We ran RPBE on the (100) face of monoclinic Li3Cu7P4 in C2/m and found that its RPBE adsorption energy of H is -0.091 eV.

When the (11-2) face of triclinic Zr10N8H in P-1 is calculated with RPBE, the RPBE adsorption energy of H is -0.51 eV, the DFT-RPBE OH adsorption energy is -1.263 eV and the relative adsorption energy Ead(H) − Ead(OH) at the RPBE level is 0.75 eV.